| formula | functional | remark | barrier height Φ<sub>Bn</sub> [eV] | barrier height Φ<sub>Bp</sub> [eV] |
|---|---|---|---|---|
| CsCl-type TbZn (110) contact to trigonal SiO<sub>2</sub> (10-10) | r²SCAN+rVV10 with HSE06 band edges | this method failed a lab check: a barrier's change between two metals on one substrate; 4f levels left out | 2.96 | 4.91 |